Calculated properties

orthorhombic ditungsten carbide by r2SCAN → thermal pressure at 300 K (a) 6.0 MPa/K, thermal pressure at 300 K (b) 4.7 MPa/K, thermal pressure at 300 K (c) 5.3 MPa/K